r²SCAN run on β-silicon nitride, Hf–Si defect pair (Hf_Si–Si_N), charge +4, Cs symmetry, local vibrational mode: the 2nd highest of 4 found about its light atoms, mostly of atoms other than the defect's Si, in a phonon gap (remark: further local modes may be missing) finished: proportion of the vibrational mode's kinetic energy carried by an N neighbour 1.75 Å away from the Si of the defect (greater share of 2 such neighbours) = 0.23, mode KE fraction on one nearby N = 0.21, fraction of the mode's kinetic energy on an N atom 1.75 Å from the defect's Si (smaller fraction of 2 such atoms) = 0.18, fraction of the mode's kinetic energy on one N atom 1.87 Å from the defect Si atom = 0.02, proportion of the vibrational mode's kinetic energy localised on the silicon of the defect = 0.02
HSE06 run on Os_W in free-standing monolayer 2H-WS₂ (remark: a hybrid suits the metal reservoir poorly; a lower bound, as the guest's own compounds aren't counted; not checked against measurements) finished: E^f[D^0] at the W-rich limit, with hcp Os as the Os reservoir = 3.27 eV, E^f[D^0] at the S-rich limit, with hcp Os as the Os reservoir = 0.53 eV
r2SCAN on r2SCAN+rVV10 geometries run on non-crystalline Si₂N₂O, reaction Si-N + HF → Si-F + H-N of one molecule with one Si-N bond, single representative site, d(Si–N) = 1.75 Å, attacked Si coordination: 1 O + 3 N, leaving N coordination: 3 Si, ∠Si–N–Si = 87° and 134° to the breaking bond (remark: the same calculation in r2SCAN+rVV10 missed its lab check on reaction energies; a learned potential made the glass; other bonds change too) finished: E(product) − E(empty glass) − E(free molecule) = 0.69 eV
rev-vdW-DF2 run on dissociation step *HCOOH → *HCO + *OH on the (111) facet of Ir finished: C-O bond length in the transition state (breaking bond) = 1.95 angstrom, ν_imag of the transition state (magnitude, slab frozen) = 252 1/cm, q_ads(TS), net Bader charge = -0.56 e, E_ZPE(TS) − E_ZPE(IS) = -0.04 eV
scalar-relativistic r2SCAN run on an isolated pair of neutral As and Pb atoms, lowest electronic state found, spin-unrestricted finished: number of excess majority-spin electrons at a distance of 1.5 Å = 1, number of excess majority-spin electrons at a distance of 1.6 Å = 1, number of excess majority-spin electrons at a distance of 1.8 Å = 1, number of excess majority-spin electrons at a distance of 2 Å = 1, number of excess majority-spin electrons at a distance of 2.2 Å = 1
r²SCAN run on amorphous In-Ga-Zn-O (In:Ga:Zn = 4:2:3), In atom (neighbours O at 2.14, 2.16, 2.16, 2.27 and 2.34 Å; H at 1.99 Å; nearest metal Ga at 3.12 Å; 1.99 Å from the defect) at an O vacancy holding one H (charge +1; as H on metal; the missing O was bonded to 3 In; nearest metals In at 2.1 Å, In at 2.2 Å, In at 2.4 Å, In at 3.1 Å and In at 3.2 Å) (remark: not checked against measurements; a learned potential made the glass; without the cell's charged background, about 0.2 eV higher per unit of positive charge; with the core hole its sign may differ) finished: initial-state In 1s core-level binding energy shift relative to the In average in the defect-free film = 0.46 eV, In 1s binding energy shift in the initial-state approximation, relative to the same atom without the defect = 0.43 eV
PBEsol run on WC (tungsten carbide) in No. 187, WC-type crystal, [11̄00] shear loading on (0001), cell otherwise free to relax (remark: not checked against measurements) finished: engineering shear strain at peak shear stress = 15.7 %
harmonic transition-state theory on r2SCAN+rVV10//rev-vdW-DF2 run on step in which adsorbed MoCl₄ and adsorbed SiH₃ react to give adsorbed MoCl₃ and adsorbed SiH₃Cl on Si-terminated Mo₃Si(110) (remark: the same calculation in rev-vdW-DF2 missed its lab check on barriers) finished: log10 of the forward reaction rate per site in s⁻¹ at unit coverages and 200 °C = 4.4, log10 of the forward reaction rate per site in s⁻¹ at unit coverages and 300 °C = 5.9, log10 of the forward reaction rate per site in s⁻¹ at unit coverages and 400 °C = 6.9, log10 k_b (s⁻¹ per site, unit coverages) at 300 °C = 0.9
r²SCAN run on amorphous In-Ga-Zn-O (In:Ga:Zn = 2:2:1), Zn atom (bonded to 5 O; 3.27 Å from the defect) at interstitial H (charge -1; as H on metal; nearest metals Ga at 1.6 Å, In at 2.5 Å, Zn at 3.3 Å, Zn at 3.3 Å and In at 3.3 Å) (remark: not checked against measurements; a learned potential made the glass; usually not the lowest form at this charge; without the cell's charged background, about 0.2 eV higher per unit of positive charge; with the core hole its sign may differ) finished: initial-state Zn 1s core-level binding energy shift relative to the Zn average in the defect-free film = -0.37 eV, Zn 1s binding energy shift in the initial-state approximation, relative to the same atom without the defect = 0.01 eV
RPBE//rev-vdW-DF2 run on reaction Si2H6* → SiH3SiH2* + H* on Si-terminated ZrSi2(021) (axes c < a < b) finished: transition-state energy relative to the gas-phase reactant = 0.47 eV
r2SCAN+rVV10 run on Mg and Zr co-doped wurtzite AlN (8.33% and 8.33% of cation sites, respectively), no applied stress, one SQS realization with cell contents Al₄₀Mg₄Zr₄N₄₈ finished: mean Al charge state from Bader partitioning, positive for electron loss = 2.50 e, mean Mg charge state from Bader partitioning, positive for electron loss = 1.69 e, mean Zr charge state from Bader partitioning, positive for electron loss = 2.29 e, mean N charge state from Bader partitioning, positive for electron loss = -2.41 e
RPBE on rescaled PBEsol geometries run on Cu in Fm-3m, solute Ag on the (111) surface, unreconstructed, with the B step (close-packed, with a triangular microfacet), on the vicinal (332) surface with terraces 11.7 Å wide, one Ag per 7.6 Å of step, relative to Ag in place of a top-layer Cu atom in the terrace's middle (remark: not checked against measurements) finished: substitutional site energy at a step-edge Cu position = -0.18 eV, site energy E_site of an impurity substituting for an outermost-layer Cu atom at the bottom of the step = 0.27 eV, energy of the adatom site at the step, with the extra Cu atom at its bulk chemical potential = -0.08 eV, site energy as a terrace adatom (extra Cu atom referenced to the bulk) = 0.25 eV
r²SCAN run on V_O with 2 added F near the a-HfO₂/a-InGaZn₄O₇ interface, 0.9 angstroms inside the InGaZn₄O₇ (amorphous) from interface 2 (remark: one site in one model; shallow levels aren't counted) finished: charge state stable throughout the band gap of amorphous InGaZn₄O₇ = 0.00 e
r²SCAN run on NiSi in Pnma, MnP-type structure, axes b < a < c, in shear on (010) along [001], other stresses relaxed finished: d_min(Ni–Ni) at peak stress (neighbor pairs of the unstrained lattice) = 2.59 angstrom, d_max(Ni–Ni) at peak stress over the neighbour pairs of the undeformed lattice = 2.99 angstrom, d_min(Si–Si) at peak stress (neighbor pairs of the unstrained lattice) = 2.57 angstrom, d_max(Si–Si) at peak stress over the neighbour pairs of the undeformed lattice = 2.83 angstrom, smallest nickel–silicon separation at maximum stress between atoms that were neighbours at zero strain = 2.27 angstrom, max. Ni-Si interatomic distance at max. stress (zero-strain neighbor list) = 2.43 angstrom
scalar-relativistic Hartree-Fock run on isolated neutral Pt–Pb diatomic system, energies in the center-of-mass system, collision at zero impact parameter, lowest state found (remark: not checked against measurements) finished: minimum internuclear distance at a collision energy of 300 eV = 1.061 angstrom, minimum internuclear distance at a collision energy of 1000 eV = 0.803 angstrom, minimum internuclear distance at a collision energy of 3000 eV = 0.602 angstrom
r²SCAN run on rock-salt zirconium monophosphide (remark: not checked against measurements) finished: A_FS (sum of spin-up and spin-down) = 32.2 Å⁻², ⟨v_F⟩ = 8.68 ×10⁵ m/s, density of states at the Fermi level = 0.456 states/(eV atom)